{"formula": "TiCoAuZn", "sg": "#129", "xc": "r2SCAN", "mass density [g/cm3]": 10.72, "energy relative to competing phases [meV atom⁻¹]": -19, "crystal binding energy relative to isolated atoms [eV/atom]": 3.93, "DOS at the Fermi level [per eV per atom]": 0.44}
{"formula": "CsNa5P2", "sg": "#71", "xc": "LAK", "net magnetization [Bohr magnetons per atom]": 0.0}
{"formula": "LiCuMnO4", "sg": "Imma", "xc": "r2SCAN+U", "formation energy per atom [eV/atom]": -1.6}
{"formula": "NbNi8Ga", "sg": "P4/m", "xc": "LDA", "formation energy per atom [eV/atom]": -0.2}
{"formula": "LiMgGaH6", "sg": "C2", "xc": "PBEsol", "formation energy per atom [eV/atom]": -0.1}
{"formula": "AlVMo2O6", "sg": "#155", "case": "element: Mo", "xc": "PBEsol+U+V (U and V by linear response)", "largest atomic magnetic moment from PBEsol+U+V [Bohr magnetons]": 1.68}
{"formula": "BaPbLaFeO6", "sg": "#1", "xc": "HSE06", "formation energy per atom [eV/atom]": -2.2}
{"formula": "BaAl2S4", "sg": "#66", "xc": "r2SCAN", "formation energy per atom [eV/atom]": -1.7}
{"formula": "CaPbN2", "sg": "#166", "xc": "r2SCAN", "calculated bandgap energy [eV]": 0.5}
{"formula": "Hf3O2Se2S2", "sg": "P-3m1", "xc": "r2SCAN+rVV10", "mass density [g/cm3]": 7.50, "crystal binding energy relative to isolated atoms [eV/atom]": 6.50}
{"formula": "cubic CsPbI3", "xc": "rev-vdW-DF2", "net magnetization [Bohr magnetons per atom]": 0.0}
{"formula": "CsTlF3", "sg": "#148", "xc": "DD-r2SCANH with spin-orbit coupling", "difference between the lowest direct and fundamental band gaps (E_dir − Eg) in DD-r2SCANH [eV]": 0.51}
{"formula": "K3Ni2F7", "sg": "#139", "xc": "r2SCAN+U", "calculated direct band gap [eV]": 5.23}
{"formula": "Na2Ca2NCl3", "sg": "#166", "xc": "r2SCAN", "atomic volume [Å^3/atom]": 20}
{"formula": "MnCoPt2Al2", "sg": "#123", "xc": "r2SCAN", "atomic volume [Å^3/atom]": 14}
{"formula": "Rb6CdO4", "sg": "#186", "xc": "r2SCAN+rVV10", "atomic volume [Å^3/atom]": 22}
{"formula": "Eu2SiO4", "sg": "#40", "xc": "r2SCAN", "formation energy per atom [eV/atom]": -3.2}
{"formula": "Rb5TlO4", "sg": "#36", "xc": "r2SCAN", "net magnetization [Bohr magnetons per atom]": 0.0}
{"formula": "KTcO(PO4)", "sg": "#15", "case": "compare: mixture", "xc": "BEEF-vdW against the same mixture", "BEEF-vdW decomposition energy ΔEd (compound minus competing-phase mixture) [meV atom⁻¹]": 74}
{"formula": "Cs4IrSbCl12", "sg": "#123", "xc": "HSE06", "calculated bandgap energy [eV]": 0.0}
{"formula": "UTc3C", "sg": "#221", "xc": "r2SCAN", "remark": "the magnetic order is undecided", "net magnetization [Bohr magnetons per atom]": 0.0}
{"formula": "La2AgAl2Si", "sg": "C2/m", "xc": "r2SCAN", "formation energy per atom [eV/atom]": -0.5}
{"formula": "HfSn2O6", "sg": "#58", "xc": "HSE06", "calculated bandgap energy [eV]": 3.7}
{"formula": "EuSc4S5", "sg": "#166", "xc": "r2SCAN", "atomic volume [Å^3/atom]": 19}
{"formula": "CsHfO2F", "sg": "Pmma", "xc": "r2SCAN", "high-frequency dielectric constant ε∞ (r2SCAN)": 3.68}
{"formula": "Mn2NiAl2", "sg": "#139", "xc": "r2SCAN", "mass density [g/cm3]": 5.82, "crystal binding energy relative to isolated atoms [eV/atom]": 4.04, "DOS at the Fermi level [per eV per atom]": 0.52}
{"formula": "Bi3SbTe3", "sg": "#160", "xc": "r2SCAN+rVV10", "mass density [g/cm3]": 7.89, "energy relative to competing phases [meV atom⁻¹]": 1, "crystal binding energy relative to isolated atoms [eV/atom]": 2.76, "DOS at the Fermi level [per eV per atom]": 0.015}
{"formula": "Li2CdSn", "sg": "#225", "xc": "r2SCAN", "mass density [g/cm3]": 5.47, "energy relative to competing phases [meV atom⁻¹]": 39, "crystal binding energy relative to isolated atoms [eV/atom]": 2.19, "DOS at the Fermi level [per eV per atom]": 0.30}
{"formula": "VBr3", "sg": "Ama2", "xc": "r2SCAN+U+rVV10", "mass density [g/cm3]": 4.55, "energy relative to competing phases [meV atom⁻¹]": 62, "experiment": "VBr3 (BiI3 type, R-3): density = 4.2 g/cm³ (298 K, pycnometer)"}
{"formula": "CePoO4", "sg": "#123", "xc": "HSE06", "calculated direct band gap [eV]": 2.46}
{"formula": "CrPt3", "sg": "Pm-3n", "xc": "PBE", "mass density [g/cm3]": 16.92, "energy relative to competing phases [meV atom⁻¹]": 305, "crystal binding energy relative to isolated atoms [eV/atom]": 5.13, "DOS at the Fermi level [per eV per atom]": 1.44}
{"formula": "Mn3Zn2Al", "sg": "#164", "xc": "r2SCAN", "net magnetization [Bohr magnetons per atom]": 0.5}